First-principles data

Q: What does HISS give for O vacancy close to the GaN(1-100)/SiO2 interface (z = 3.5 Å into a-SiO2 (z = 0 at interface 2), bonding neighbors: 2 Si) (remark: one site in one model; shallow levels aren't counted)?
A: The preferred charge state in the p-type limit (Fermi level at the GaN VBM) is 2 e and the most stable defect charge when the Fermi energy is at the bottom of the GaN conduction band is 0.00 e.

Task: estimate the DFT-r2SCAN result for a near-interface H interstitial at Al2O3 on GaN(0001) (N-face (000-1) GaN against a-Al2O3, interface 2, 4.6 Å into the amorphous side, neighbours 1 O (charge +1) or 1 Al (charge -1)) (remark: one site in one model; shallow levels aren't counted; its depth differs with its charge).
Answer: preferred charge state in the p-type limit (Fermi level at the GaN VBM) 1 e and most stable defect charge when the Fermi energy is at the bottom of the GaN conduction band -1 e